Computed values

Compound & Symmetry & Case & Functional & Remark & Result \\
\hline
gas-phase dissociative electron attachment e⁻ + V(SMe)4 → V(SMe)3 + SMe⁻ & - & - & B2GP-PLYP-D3(BJ)//ωB97X-D3(BJ) & not checked against measurements & thermochemical threshold energy at 0 K 1.48 eV \\
reaction Ir(cod)Cp(g) + 67/2 N2O(g) → Ir(s) + 12 CO2(g) + CO(g) + 67/2 N2(g) + 17/2 H2O(g) & - & cod: 1,5-cyclooctadiene & rev-vdW-DF2 & this method missed its lab check, putting depositions too far uphill & electronic reaction energy -78.30 eV; reaction free energy with each gas at 1 bar (200 °C) -94.89 eV; reaction free energy with each gas at 1 bar (300 °C) -98.02 eV; reaction free energy with each gas at 1 bar (400 °C) -101.21 eV \\
(0001)-oriented β-Si₃N₄ with 6.0 NH₂ and 6.0 NH surface species per nm² & - & band of the symmetric N-H stretch of weakly hydrogen-bonded NH2 bonded to Si (3 modes per cell) at the reacting site before the step N-H* + RuCp2 → N-Ru(C5H5)* + CpH, cell area 1.5 nm² & DFT (PBEsol) & not checked against measurements; rough, from few k-points & infrared intensity (per cell, summed over both in-plane directions) 760 km/mol \\
monoclinic Ga₂O₃ & - & complex formed by a Ga vacancy defect and a Ca atom occupying a Ga lattice site, 4-fold O-coordinated Ga site (mean distance 1.84 Å) and 6-fold O-coordinated Ga site (mean distance 2.00 Å), total magnetic moment 1 μB for q = -1 and 0 μB for q = -2 & DFT (r2SCAN) & one charge is never the lowest (negative U); the carrier changes its orbital on the way; the host also self-traps holes; such barriers missed their lab check, and real ones can be far lower & Marcus capture barrier (hole capture at charge -2) 0.01 eV \\
elementary step SiH₄* → SiH₃* + H* on NiSi(111) (Ni/Si termination, Cl precoverage 6.9 nm⁻²) & - & surface cell area 1.16 nm² & rev-vdW-DF2 & - & Si-H distance in the transition state (breaking bond) 2.22 Å; magnitude of the transition state's imaginary frequency (rigid slab) 447 cm-1; net Bader charge on the adsorbate in the transition state 0.03 e; zero-point correction to the forward barrier -0.07 eV \\
O vacancy with 2 N in place of 2 O beside it near the interface of amorphous Al2O3 on β-Ga2O3(-201) & - & 1.1 Å into β-Ga₂O₃ from interface 1 & hybrid DFT (HSE06) & one site in one model; involves a charge at which two N have bonded as N2 or its anion; the defect moves or rebonds away from this site & net spin moment (charge state +5) 1 μB; largest Hirshfeld spin of one atom, on N (charge state +5) 0.42 μB \\
ZrSiO₄ & I4₁/amd, tetragonal & complex formed by a P atom occupying a Si lattice site and a N atom occupying an O lattice site, charge +1, spin 1/2, about Cs symmetry, nucleus: P with 3 O at 1.54 Å and 1 N at 1.63 Å, part of the defect, 1.63 Å from the atom with the most spin & DD-PBE0 on HSE06 geometries & the isotropic part lacks core polarization & isotropic ³¹P hyperfine coupling a -87.2 MHz; axial ³¹P hyperfine coupling b (A∥ = a + 2b) -2.12 MHz \\
clean (-111) facet of m-ZrO₂ & - & etch step *OH + *OH → *O + H2O(g) (H2O forming from OH and a neighbouring OH; once the site has reacted with 2 HCl), 1.33 nm² surface cell & r2SCAN+rVV10 & not checked against measurements; a better way to the gas may need less; the initial surface may have a lower form & overall barrier (largest rise from any state to a later one, desorption included) 2.86 eV \\